Q: What does r²SCAN with HSE06 band edges give for PtSi on Si(110)?
A: The n-type Schottky barrier height is 0.709 eV and the p-type Schottky barrier height is 0.410 eV.
In experiments on PtSi on Si, the Schottky barrier for electrons is 0.87 eV ((100) face, n-type) and the Schottky barrier for holes is 0.26 eV (p-type, thin PtSi film, detector array).

Task: estimate the r²SCAN+rVV10 result for cubic La2O3(110) with an AuZn(110) overlayer.
Answer: shortest nearest-neighbor distance across the interface 1.92 Å and interface dipole 2.75 eV

Task: estimate the r²SCAN+rVV10 result for zinc-blende BN(110) with a LiGa(110) overlayer (remark: this method failed a lab check: work of separation).
Answer: ideal work of separation 0.890 J m-2

Q: What does r²SCAN with HSE06 band edges give for ZnSe(110) contacted by ScSi (remark: this method failed a lab check: a barrier's change between two contacts on one III–V crystal; this method failed a lab check: a barrier's change between two nitrides or other such compounds on Si or Ge)?
A: The n-type Schottky barrier height is 0.390 eV and the p-type Schottky barrier height is 1.90 eV.